Calculated properties

compound & symmetry & case & theory & remark & result \\
\hline
tetragonal Ag2SiTe4Zn & I-4 & Si vacancy & HSE & further charges may be stable & E(+2/0) - E_VBM 0.42 eV; E_CBM - E(+2/0) 1.14 eV; E(0/-2) - E_VBM 0.76 eV; E_CBM - E(0/-2) 0.80 eV; E(-2/-3) - E_VBM 1.14 eV; E_CBM - E(-2/-3) 0.42 eV \\
BaSm2PtO5 & P4/mbm & N on O's site, site 8k at 0.36 0.86 0.26 & r²SCAN with HSE06 band edges & 4f levels left out & E(0/-1) - E_VBM 1.64 eV; E_CBM - E(0/-1) 2.26 eV \\
orthorhombic AlO4SiTl & Pnma & P incorporated on the Si sublattice & HSE & - & E(+1/0) - E_VBM 4.78 eV; E_CBM - E(+1/0) 0.04 eV \\
monoclinic B5NaO9Pb & P2_1/c & Fe incorporated on the Na sublattice & r²SCAN with HSE06 band edges & further charges may be stable & E(-2/-3) - E_VBM 5.58 eV; E_CBM - E(-2/-3) 0.37 eV \\
orthorhombic La2O5Zn2 & Pnma & F incorporated on the O sublattice, 8d site (0.21, 0.52, 0.29) & r²SCAN with HSE06 band edges & - & E(+1/-1) - E_VBM 2.96 eV; E_CBM - E(+1/-1) 0.44 eV \\
tetragonal Be2K2Na4O5 & P4_2/mnm & O interstitial & r²SCAN with HSE06 band edges & further charges may be stable & E(0/-2) - E_VBM 2.53 eV; E_CBM - E(0/-2) 1.62 eV \\
tetragonal Cu2O2Sr & I4_1/amd & O interstitial & r²SCAN with HSE06 band edges & further charges may be stable & E(-1/-2) - E_VBM 2.61 eV; E_CBM - E(-1/-2) 0.58 eV \\
cubic Hg3S4Zn & P-43m & Fe incorporated on the Zn sublattice & HSE & - & E(+1/0) - E_VBM 0.59 eV; E_CBM - E(+1/0) 0.45 eV \\
molybdite (MoO3) & - & Sb incorporated on the Mo sublattice & HSE & - & E(0/-1) - E_VBM 2.31 eV; E_CBM - E(0/-1) 1.23 eV \\
B1 MgO & - & Al at an interstitial site & HSE & further charges may be stable & E(+3/+2) - E_VBM 4.41 eV; E_CBM - E(+3/+2) 2.13 eV; E(+2/+1) - E_VBM 4.62 eV; E_CBM - E(+2/+1) 1.93 eV; E(+1/0) - E_VBM 6.49 eV; E_CBM - E(+1/0) 0.05 eV \\
wurtzite GaN & - & complex formed by O incorporated on the N sublattice and a N interstitial & r²SCAN & the host may rearrange around O_N–N_i(+1) & E(+1/0) - E_VBM 0.89 eV \\
monoclinic S2Si & P2_1/c & Si vacancy & HSE & - & E(+2/0) - E_VBM 0.80 eV; E_CBM - E(+2/0) 3.29 eV; E(0/-2) - E_VBM 2.72 eV; E_CBM - E(0/-2) 1.36 eV \\
cubic Ba2O6TaY & Fm-3m & W incorporated on the Ta sublattice & HSE & The perfect crystal gains by a distortion that a defect or a carrier set off in another calculation, so it is probably unstable at 0 K, and these numbers are for the undistorted form & E(+1/0) - E_VBM 3.66 eV; E_CBM - E(+1/0) 1.30 eV; E(0/-1) - E_VBM 4.13 eV; E_CBM - E(0/-1) 0.84 eV; E(-1/-2) - E_VBM 4.69 eV; E_CBM - E(-1/-2) 0.27 eV \\
B1 MgSe & - & As incorporated on the Se sublattice & HSE & - & E(+3/+1) - E_VBM 0.37 eV; E_CBM - E(+3/+1) 2.29 eV; E(+1/0) - E_VBM 0.60 eV; E_CBM - E(+1/0) 2.06 eV; E(0/-1) - E_VBM 0.89 eV; E_CBM - E(0/-1) 1.77 eV \\
orthorhombic Ca3SrTe4 & Cmmm & Ca vacancy, Wyckoff 4f, x = 0.25, y = 0.25, z = 0.5 & r²SCAN+rVV10 with HSE06 band edges & - & E(-1/-2) - E_VBM 0.48 eV; E_CBM - E(-1/-2) 1.83 eV \\
wurtzite OZn & - & N incorporated on the O sublattice & HSE & the host may rearrange around N_O(+3) & E(+3/0) - E_VBM 0.49 eV; E_CBM - E(+3/0) 2.04 eV \\
monoclinic Ba3P4Sn2 & P2_1/c & S incorporated on the P sublattice, 4e (0.07, 0.68, 0.2) & HSE & further charges may be stable & E(+1/-1) - E_VBM 1.27 eV; E_CBM - E(+1/-1) 0.07 eV \\
monoclinic B2BeNa2O5 & C2/c & Si incorporated on the B sublattice & HSE & - & E(+1/-1) - E_VBM 4.71 eV; E_CBM - E(+1/-1) 2.05 eV \\
Cu2ZnGeTe4 & I-4 & interstitial H & r²SCAN+rVV10 with HSE06 band edges & - & E(+1/-1) - E_VBM 0.32 eV; E_CBM - E(+1/-1) 0.23 eV \\
monoclinic Ag2Al2SSe3 & C2 & Se on the Al site & r²SCAN with HSE06 band edges & - & E(+1/0) - E_VBM 0.80 eV; E_CBM - E(+1/0) 1.70 eV; E(0/-1) - E_VBM 1.28 eV; E_CBM - E(0/-1) 1.22 eV; E(-1/-2) - E_VBM 2.28 eV; E_CBM - E(-1/-2) 0.22 eV \\
Sc2Se3 & Fddd & Se vacancy, site 16e at 0.37 0.12 0.12 & r²SCAN with HSE06 band edges & further charges may be stable & E(+2/+1) - E_VBM 1.40 eV; E_CBM - E(+2/+1) 0.06 eV; E(+1/0) - E_VBM 1.44 eV; E_CBM - E(+1/0) 0.02 eV \\
zinc-blende GaP & - & complex formed by Te incorporated on the P sublattice and Te incorporated on the P sublattice & r²SCAN & the host may rearrange around Te_P–Te_P(0) & E(+2/0) - E_VBM 1.63 eV \\
monoclinic GaLiO6Si2 & C2/c & Ga on the Si site & HSE & The perfect crystal gains by a distortion that a defect or a carrier set off in another calculation, so it is probably unstable at 0 K, and these numbers are for the undistorted form & E(0/-1) - E_VBM 1.35 eV; E_CBM - E(0/-1) 5.17 eV \\
2H-AlN & - & complex formed by Ga incorporated on the Al sublattice and Ti incorporated on the Al sublattice & r²SCAN & - & E(+1/0) - E_VBM 3.27 eV; E(0/-1) - E_VBM 4.42 eV \\